molybdenum phosphide (space group P-6m2), vacancy-mediated Mg diffusion, Mo-site substitutional–vacancy pair, vacancy also on the Mo site | RPBE on r2SCAN geometries (remark: not checked against measurements; a structure wasn't relaxed in its final electronic state) | solute–vacancy binding energy (positive = attractive) 0.20 eV
low-cristobalite SiO2(101) (single-silanol coverage: 4.9 nm⁻²), band of the O-H stretch of weakly hydrogen-bonded OH bonded to Si (the higher in wavenumber of 2 such; 2 modes per cell) at the reacting site before the step Zr-O-H* + HfCl4 → Zr-O-HfCl3* + HCl (earlier: ZrCl4 binds at O-H and loses Cl as HCl, then H2O replaces the grafted group's Cl with OH, releasing HCl (three times)), simulation cell of 1.6 nm² | rev-vdW-DF2 (remark: not checked against measurements) | IR intensity per cell with the field normal to the surface 16 km/mol
C-type yttrium oxide, N–Ge complex (NO–GeY), charge +3, spin 1/2, on the Y site with 6 O at a mean 2.28 Å, about C1 symmetry, nucleus: Ge with 4 O at 1.85 to 1.94 Å and 1 N at 1.90 Å, part of the defect, 1.9 Å from the atom with the most spin | PBEsol on HSE06 geometries (remark: the isotropic part lacks core polarization) | a_iso(⁷³Ge) 22.2 MHz | ⁷³Ge dipolar hyperfine constant T (A∥ = a_iso + 2T) 0.38 MHz
elementary step HCHO* → CH2* + O* on F-covered Ru(0001) with 11.8 preadsorbed F atoms per nm², A = 1.02 nm² | harmonic transition-state theory on r2SCAN+rVV10//rev-vdW-DF2 (remark: the same calculation in rev-vdW-DF2 missed its lab check on clean surfaces' barriers; the barrier may be far too high, as the path may not begin at the reactant's lowest pose) | log10 k_fwd (s⁻¹) at 200 °C -9.8 | log10 k_fwd (s⁻¹) at 300 °C -6.0 | log10 k_fwd (s⁻¹) at 400 °C -3.3 | log10 of the reverse rate constant in s⁻¹ at 300 °C, per site at unit coverages -0.8 | log10 of the reactive sticking probability at 300 °C, assuming no blocking by the layer -12.0
reaction Ti(N(CH3)2)2Cl2* → Ti(N(CH3)2)Cl2* + N(CH3)2* on Al-terminated Al3Ti(110) precovered with 5.0 C2H5 per nm², A = 1.4 nm² | rev-vdW-DF2 (remark: the barrier may be too high, as the path starts above the reactants' lowest state; the saddle has no imaginary mode on a rigid slab; the program warned about an electronic state; the layer rearranges into a higher form than its reference, and a lower one may exist) | stretched Ti-N bond length in the TS geometry (bond breaking) 3.13 Å | ZPE correction to the forward barrier 0.02 eV
F-covered GaAs(110) at a coverage of 17.7 F atoms/nm², starting from the clean surface, cell area 1.35 nm² | HSE06//r2SCAN+rVV10 (remark: a rebuilt layer, which a real surface needn't reach; r2SCAN+rVV10 missed its lab check on level shifts) | shift of the vacuum level from the unmodified surface, relative to the potential deep in the slab 1.47 eV
monoclinic hafnium oxide, Ti–N complex (TiHf–NO), charge 0, spin 1/2, on the O site with 3 Hf at a mean 2.08 Å, about C1 symmetry, nucleus: N with 1 Ti at 1.95 Å and 2 Hf at 2.16 to 2.22 Å, part of the defect and with the most spin | r2SCAN on HSE06 geometries (remark: this charge is never the stable one; in a test radical the isotropic part was over 25% off the all-electron value) | a_iso(¹⁴N) 42.7 MHz | axial part b of the ¹⁴N hyperfine interaction (A∥ = a_iso + 2b) 36.0 MHz
amorphous indium gallium zinc oxide with an atomic ratio of In:Ga:Zn = 1:1:4, Zn atom (with a share of the trapped electrons; neighbours O at 1.86 and 2.01 Å; H at 2.00 Å; nearest metal In at 2.57 Å; 2.0 Å from the defect) at an O vacancy holding one H (charge -1; as H on metal; the missing O was bonded to 1 In and 3 Zn; nearest metals Zn at 1.7 Å, Zn at 1.9 Å, Zn at 2.0 Å, In at 2.4 Å and Zn at 3.6 Å) | LAK ΔSCF on r2SCAN geometries (remark: not checked against measurements; a learned potential made the glass; it may ionize in a larger cell; metals trap two of the electrons, and in HSE06 such forms are almost never as stable as charge +1; includes a lasting rearrangement of the glass; without the cell's charged background, about 0.2 eV higher per unit of positive charge) | XPS chemical shift ΔE_b of the Zn 2p level relative to its mean in the defect-free film 0.09 eV
the reaction Al(CH3)* → Al* + CH3* on Pt(111) | non-spin-polarized r2SCAN+rVV10//rev-vdW-DF2 (remark: the same calculation in rev-vdW-DF2 missed its lab check; these minima needn't be the lowest) | E_TS − E_min, with min the local minimum just before the transition state 0.074 eV | barrier of the reverse reaction from the nearest minimum on the product side of the transition state 0.410 eV
amorphous indium gallium zinc oxide with an atomic ratio of In:Ga:Zn = 5:1:3, O atom (bonded to 2 In and 2 Zn; 2.59 Å from the defect) at interstitial H (charge -1; as H on metal; nearest metals In at 1.8 Å, In at 1.9 Å, Zn at 2.7 Å, Zn at 3.4 Å and In at 3.4 Å) | r²SCAN (remark: not checked against measurements; a learned potential made the glass; usually not the lowest form at this charge; includes a lasting rearrangement of the glass; without the cell's charged background, about 0.2 eV higher per unit of positive charge; with the core hole its sign may differ) | O 1s XPS binding energy shift (initial-state approximation) referenced to the mean of all O sites in the defect-free film 0.13 eV | initial-state O 1s core-level shift (CLS) from the same atom's binding energy in the pristine structure -0.29 eV
alpha-alumina (space group R-3c), Mg–Hf complex (MgAl–HfAl), charge -1, spin 1/2, about C3 symmetry, nucleus: Mg with 6 O at 1.96 to 2.13 Å, part of the defect, 2.78 Å from the atom with the most spin | DD-PBE0 on HSE06 geometries (remark: the isotropic part lacks core polarization) | isotropic hyperfine constant a(²⁵Mg) 0.08 MHz | ²⁵Mg axial hyperfine parameter b (A∥ = a + 2b) -0.38 MHz
In-Zn-O in the amorphous phase (In:Zn at. ratio 1:5), O atom (bonded to 2 In and 2 Zn; 3.06 Å from the defect) at interstitial H (charge +1; as a hydroxyl; nearest metals Zn at 2.3 Å, Zn at 2.4 Å, In at 2.5 Å, In at 2.7 Å and Zn at 2.9 Å) | HSE06 on r2SCAN geometries (remark: such values missed their lab check; a learned potential made the glass) | C_Q (e²qQ/h) of ¹⁷O 4.16 MHz
the reaction TiI4* → TiI3* + I* on C54-TiSi2(131) | non-spin-polarized r2SCAN+rVV10//rev-vdW-DF2 in VASP (remark: the same calculation in rev-vdW-DF2 missed its lab check; these minima needn't be the lowest) | E_TS − E_min, with min the local minimum just before the transition state 0.009 eV | barrier of the reverse reaction from the nearest minimum on the product side of the transition state 0.373 eV
amorphous indium gallium zinc oxide with an atomic ratio of In:Ga:Zn = 2:1:2, O atom (bonded to 1 In and 3 Zn; 3.85 Å from the defect) at two interstitial H from a split H2 (charge 0; as one H on metal and a hydroxyl; the metals nearest to either H are In at 1.9 Å, Zn at 2.4 Å, Zn at 2.4 Å, Zn at 2.5 Å and Zn at 2.5 Å) | HSE06 on r2SCAN geometries (remark: such values missed their lab check; a learned potential made the glass) | C_Q (e²qQ/h) of ¹⁷O -3.79 MHz
six-coordinate site of α-AlF3(01-12), ligand transfer F* + SnCl4 → Cl* + SnFCl3, which hands Cl to a top Al atom (originally bonded to 6 F), cell area 1.92 nm² | r2SCAN+rVV10 | bond length of the newly formed Cl–Al bond in the product state 2.14 Å
single Zn atom adsorbed at the B step edge (triangular microfacet) of Ti(0001) | transition-state theory on PBEsol (remark: the same calculation in r2SCAN+rVV10 missed its lab check on barriers) | terrace hopping rate per path at 25 °C 1.8e+10 s⁻¹ | terrace hopping rate per path at 100 °C 5e+10 s⁻¹